Simulation summary

Within r²SCAN, Sc$_5$SiTe$_4$ in No. 87 (remark: metallic, and in good metals electrons carry most of the heat) is found to have a Pugh's ratio B/G of 1.68, a longitudinal wave velocity of 4.73 km s⁻¹, a transverse elastic wave velocity v$_t$ of 2.73 km s⁻¹, a mean sound velocity v$_m$ of 3.03 km s⁻¹, a Debye temp. of 310 K and a lower limit of lattice thermal conductivity of 0.67 W/m·K. Within r²SCAN, Fe$_2$HfIn in No. 51 is found to have a closest Fe–Fe contact distance of 2.42 angstrom, a Fe–Hf nearest-neighbor distance of 2.58 angstrom and a Fe–In nearest-neighbor distance of 2.70 angstrom. La2Cu2Au3 in Cmcm was studied in r²SCAN, where its unscreened Drude plasma frequency ħω_p equals 3.45 eV, its lowest bare plasma energy over all polarisations equals 2.97 eV, its lowest plasmon excitation energy equals 10.53 eV, its plasmonic quality factor −ε$_1$/ε$_2$ at 633 nm equals 0.45, its solar absorptance α$_s$ (opaque) equals 39 % and its visible light transmission (VLT) through a 10 nm film equals 35 %. AlSeI in No. 29 was studied in r2SCAN+SOC, where its spin-orbit-induced spin splitting in the valence band equals 210 meV, its valence-band spin-splitting coefficient α equals 0.61 eV Å and its conduction-band spin splitting equals 0.00 meV. V$_2$CTe$_2$ in No. 164 was studied in r2SCAN+rVV10, where its V$_{zz}$(Te) equals -25.5 ×10²¹ V/m² and its asymmetry parameter of the electric field gradient at Te equals 0.00. Within r²SCAN, SrPt$_3$In$_2$ in No. 191 is found to have an energy width ΔE of the hyperbolic window of 0.00 eV and a mean interband ε″ (800–2500 nm) of 34. Within r²SCAN, Zr2Zn2Ga in Cmmm is found to have a resistivity–mean free path product along the worst axis of 23.1 ×10⁻¹⁶ Ω m². Within r²SCAN, ScCuAl4 in Cmcm is found to have a per-atom electron population of the occupied Sc(3d) states of 2.0, a normalized first moment of the occupied Sc 3d projected density of states about E$_F$ of -2.06 eV, a per-atom electron population of the occupied Cu(3d) states of 9.7, a normalized first moment of the occupied Cu 3d projected density of states about E$_F$ of -4.73 eV, a per-atom electron population of the occupied Al(3p) states of 2.3 and a normalized first moment of the occupied Al 3p projected density of states about E$_F$ of -3.97 eV. Within r²SCAN, La$_4$Pd$_{12}$Sn in No. 229 is found to have a plasma energy of 3.15 eV, an RMS Fermi velocity of 4.93 ×10⁵ m/s and a ρ$_{0λ}$ product of 26.9 ×10⁻¹⁶ Ω m². PuHfO3 in Pnma was studied in r2SCAN+U, where its net magnetic moment μ equals 0.00 μ_B/atom. Within HSE, C$_{16}$H$_{12}$N$_2$O$_5$ in No. 2 is found to have a calculated direct gap E$_g$^dir of 2.19 eV and a calculated band gap including spin-orbit coupling of 2.16 eV. CsSrPSe$_4$ in No. 11 was studied in r2SCAN+rVV10, where its E$_f$ equals -1.22 eV atom⁻¹.